* CuSiO3 in Pmma: TM (remark: not the ground state) maximum local spin moment 0.681 μB
* orthorhombic AtBr$_{2}$Cl in Cmc2$_{1}$: PET-MAD-S 1.6+D3(BJ) (machine-learned potential) G$_{H}$ 6.45 GPa, Hill Young's modulus E$_{H}$ 16.54 GPa, maximum zone-centre vibrational frequency of the computational cell 265.8 cm-1, mixing energy relative to AtCl$_{3}$ and AtBr$_{3}$ in the Cmc21 structure -8.074 meV/atom, ν$_{VRH}$ 0.283